Formula & Symmetry & System & Method & Remark & Result \\
\hline
CoNiCu & P3m1 & - & PET-OMat-S (machine-learned potential) & - & V/N 11 Å³ per atom \\
SrMg2FeH8 & P-3m1 & (10-10) surface, 11.7 Å film & hybrid DFT (HSE06) & doubtful & ionization potential (IP) 5.5 eV \\
Janus SnSSe & P3m1 & sheet, 1 layer & PBE+D3(BJ) & doubtful & ionization potential (IP) 6.3 eV \\
MgTe & Cmc2$_1$, orthorhombic & Te$_\text{i}^{0}$, (10$\bar{1}$0) biaxial strain ε = +1.5%, 32-atom cell, Mg-rich limit & DFT (PBEsol) & doubtful: it includes the strain energy of another functional's geometry & ΔE$_f$ 2.6 eV \\
PtRu$_2$ & R32, rhombohedral & V$_\text{Ru}^{0}$ (next to 4 Pt and 8 Ru), 24-atom supercell & DFT (PBEsol) & - & electronic DOS in a window of about ±0.4 eV centered on the Fermi energy 1.117 states/eV per atom \\
CsI$_3$(001) surface & Pnma, orthorhombic & slab thickness = 5.2 Å & DFT (PBE) & - & conduction band minimum below the vacuum level 4.0 eV \\
AlIn$_5$N$_6$ & P31m, trigonal & - & DFT (PBEsol) & - & unit cell dimension a 5.996 Å; unit cell dimension c 5.593 Å; crystal density 6.532 g/cc; mean nearest-neighbour distance 2.043 Å; minimum distance between any two atoms 1.894 Å \\
InSb(010) surface & Pmmn, orthorhombic & slab thickness = 6.1 Å & DFT (LDA) & - & electronic DOS in a window of about ±0.2 eV centered on the Fermi energy 0.625 states/eV per atom \\